DFT results

At the r²SCAN+D3(BJ) level, a (1 0 0)-oriented surface of PdIn2 in I4/mcm, no. 140 (13.1 Å thick layer) shows an E_surf of 1.2 J m-2.